LDA run on BaSrBi (I4/mmm) finished: calculated band gap = 0.0 eV
PBE run on AlGaNP (R3m, no. 160), point defect Sn_Ga, on 1 of 7 sublattice sites finished: unit-cell parameter a = 3.598 Å, c = 17.53 Å, average bond length at the dopant site (4 nearest neighbors) = 2.344 Å, relative change in volume per atom = 2.687 %
r2SCAN+rVV10 run on Ge2S5Sb2 (P-3m1, no. 164), atomically thin sheet, 2-layer finished: electron affinity χ = 4.8 eV
LDA run on BiSbTe3 (R3m, no. 160) finished: volume = 32 Å^3/atom
LDA run on CoNiSi4 (I41/amd, no. 141) finished: density of states N(E) averaged over approximately EF ± 0.4 eV = 0.183 states/eV per atom
PBE+D3(BJ) run on Al3BP4(010) surface (Cm, no. 8), slab thickness = 5.6 Å finished: calculated direct gap Eg,dir = 0.797 eV
PBE run on Cu3Sn(0001) surface (P63/mmc, no. 194), slab thickness = 8.6 Å finished: surface formation energy = 0.9 J m⁻²
PBE run on Ba4HgCdSn2 (R-3m) finished: volume = 38 Å^3/atom
PBE run on B2 CoAl (Pm-3m), (110) surface, 3.9 Å film finished: calculated band gap = 0.0 eV; vs experiment: bulk CoAl (Pm-3m): band gap = 0 eV (metallic, no gap)
MACE-MPA-0 (machine-learned potential) run on Ga6NP5 (P31m, no. 157) finished: bulk elastic modulus = 75 GPa
LDA run on MnS (I-4m2), Bi substituting for Mn, 1 in 16 finished: total spin moment per cell = 4.003 μB, max. atomic spin moment ms = 4.059 μB
PBE+D3(BJ) run on BrClNi (R3m, no. 160), atomically thin sheet, 1L nanosheet (remark: doubtful) finished: electron affinity χ = 5.0 eV
rev-vdW-DF2 run on GeSb2Te4 (GST-124) (R3m, no. 160), point defect Al_Ge, on 1 of 4 sublattice sites finished: energy of substitution = -0.3 eV
SevenNet-l3i5 (machine-learned potential) run on MnB2 (manganese diboride) (P6/mmm, no. 191), neutral point defect Vac_B, 24-atom supercell, B-rich conditions finished: defect formation energy = 0.0 eV
r2SCAN+D3(BJ) run on ordered HfS0.5SeTe0.5 (P3m1, no. 156) finished: unit-cell parameter a = 3.759 Å, c = 12.58 Å
PBE run on ordered Sn0.125Si0.375Ge0.5 (I-42m, no. 121), neutral point defect Sn_i, periodic cell with 32 atoms finished: calculated HOMO-LUMO energy gap ΔEHL = 0.000 eV